Calculated properties

1. Y2InSn (Amm2): r2SCAN (remark: metallic, and in good metals electrons carry most of the heat) electronic thermal conductivity by Wiedemann Franz at 300 K 20 W/(m K), bulk over shear modulus 1.67, longitudinal sound speed 4.42 km/s, transverse sound speed 2.55 km/s, mean sound speed 2.83 km/s, Debye temperature 278 K, minimum lattice thermal conductivity 0.58 W/(m K)
2. W2Ir3Zn (P4/mmm): r2SCAN (remark: metallic, and in good metals electrons carry most of the heat) electronic thermal conductivity by Wiedemann Franz at 300 K 80 W/(m K), bulk over shear modulus 1.83, longitudinal sound speed 5.16 km/s, transverse sound speed 2.90 km/s, mean sound speed 3.23 km/s, Debye temperature 394 K, minimum lattice thermal conductivity 1.0 W/(m K)
3. YRu2GeP (I4mm): r2SCAN (remark: metallic, and in good metals electrons carry most of the heat) electronic thermal conductivity by Wiedemann Franz at 300 K 50 W/(m K), bulk over shear modulus 1.74, longitudinal sound speed 6.01 km/s, transverse sound speed 3.43 km/s, mean sound speed 3.81 km/s, Debye temperature 445 K, minimum lattice thermal conductivity 1.1 W/(m K)
4. Rh₂VGe (I4/mmm): r2SCAN (remark: metallic, and in good metals electrons carry most of the heat) electronic thermal conductivity by Wiedemann Franz at 300 K (PBEsol) 16 W/(m K), bulk over shear modulus 2.51, longitudinal sound speed 5.88 km/s, transverse sound speed 3.00 km/s, mean sound speed 3.36 km/s, Debye temperature 418 K, minimum lattice thermal conductivity 1.2 W/(m K)
5. Rh₃Zn₂In (P4/mmm): r2SCAN (remark: metallic, and in good metals electrons carry most of the heat) electronic thermal conductivity by Wiedemann Franz at 300 K 170 W/(m K), bulk over shear modulus 2.25, longitudinal sound speed 5.28 km/s, transverse sound speed 2.79 km/s, mean sound speed 3.12 km/s, Debye temperature 383 K, minimum lattice thermal conductivity 1.0 W/(m K)
6. gamma-CuTi-type TiAg: r2SCAN (remark: metallic, and in good metals electrons carry most of the heat) electronic thermal conductivity by Wiedemann Franz at 300 K 71 W/(m K), bulk over shear modulus 2.44, longitudinal sound speed 4.85 km/s, transverse sound speed 2.50 km/s, mean sound speed 2.79 km/s, Debye temperature 323 K, minimum lattice thermal conductivity 0.82 W/(m K)
7. CaNiAsN (P4/nmm): r2SCAN (remark: metallic, and in good metals electrons carry most of the heat) electronic thermal conductivity by Wiedemann Franz at 300 K 18 W/(m K), bulk over shear modulus 1.87, longitudinal sound speed 6.05 km/s, transverse sound speed 3.38 km/s, mean sound speed 3.76 km/s, Debye temperature 457 K, minimum lattice thermal conductivity 1.2 W/(m K)
8. Mg₂Ni₃Al (R3̄m): r2SCAN (remark: metallic, and in good metals electrons carry most of the heat) electronic thermal conductivity by Wiedemann Franz at 300 K 80 W/(m K), bulk over shear modulus 1.68, longitudinal sound speed 6.54 km/s, transverse sound speed 3.77 km/s, mean sound speed 4.18 km/s, Debye temperature 522 K, minimum lattice thermal conductivity 1.4 W/(m K)
9. HfNbCu₂Si₄ (P4mm): r2SCAN (remark: metallic, and in good metals electrons carry most of the heat) electronic thermal conductivity by Wiedemann Franz at 300 K 37 W/(m K), bulk over shear modulus 1.45, longitudinal sound speed 6.44 km/s, transverse sound speed 3.86 km/s, mean sound speed 4.27 km/s, Debye temperature 522 K, minimum lattice thermal conductivity 1.3 W/(m K)
10. BaTaRuAs₂ (I4̄m2): r2SCAN (remark: metallic, and in good metals electrons carry most of the heat) electronic thermal conductivity by Wiedemann Franz at 300 K 8.3 W/(m K), bulk over shear modulus 3.44, longitudinal sound speed 3.79 km/s, transverse sound speed 1.73 km/s, mean sound speed 1.95 km/s, Debye temperature 206 K, minimum lattice thermal conductivity 0.51 W/(m K)
11. LaAg₃Al₂ (Cmmm): r2SCAN (remark: metallic, and in good metals electrons carry most of the heat) electronic thermal conductivity by Wiedemann Franz at 300 K 41 W/(m K), bulk over shear modulus 2.02, longitudinal sound speed 4.60 km/s, transverse sound speed 2.51 km/s, mean sound speed 2.80 km/s, Debye temperature 306 K, minimum lattice thermal conductivity 0.72 W/(m K)
12. Ni₄BP (P4/mmm): r2SCAN (remark: metallic, and in good metals electrons carry most of the heat) electronic thermal conductivity by Wiedemann Franz at 300 K 74 W/(m K), bulk over shear modulus 2.91, longitudinal sound speed 6.66 km/s, transverse sound speed 3.23 km/s, mean sound speed 3.63 km/s, Debye temperature 494 K, minimum lattice thermal conductivity 1.5 W/(m K)
13. Hf₂Ag (I4/mmm): r2SCAN (remark: metallic, and in good metals electrons carry most of the heat) electronic thermal conductivity by Wiedemann Franz at 300 K 40 W/(m K), bulk over shear modulus 2.08, longitudinal sound speed 3.97 km/s, transverse sound speed 2.15 km/s, mean sound speed 2.39 km/s, Debye temperature 261 K, minimum lattice thermal conductivity 0.61 W/(m K)
14. Ta6C5 (C2/m): r2SCAN (remark: metallic, and in good metals electrons carry most of the heat) electronic thermal conductivity by Wiedemann Franz at 300 K 21 W/(m K), bulk over shear modulus 1.57, longitudinal sound speed 6.05 km/s, transverse sound speed 3.55 km/s, mean sound speed 3.94 km/s, Debye temperature 512 K, minimum lattice thermal conductivity 1.4 W/(m K)
15. Ti₃InC₂ MAX phase: r2SCAN (remark: metallic, and in good metals electrons carry most of the heat) electronic thermal conductivity by Wiedemann Franz at 300 K 50 W/(m K), bulk over shear modulus 1.31, longitudinal sound speed 7.45 km/s, transverse sound speed 4.58 km/s, mean sound speed 5.05 km/s, Debye temperature 633 K, minimum lattice thermal conductivity 1.6 W/(m K)
16. LaAu (Cmcm): r2SCAN (remark: metallic, and in good metals electrons carry most of the heat) electronic thermal conductivity by Wiedemann Franz at 300 K 31 W/(m K), bulk over shear modulus 3.96, longitudinal sound speed 3.06 km/s, transverse sound speed 1.33 km/s, mean sound speed 1.50 km/s, Debye temperature 148 K, minimum lattice thermal conductivity 0.35 W/(m K)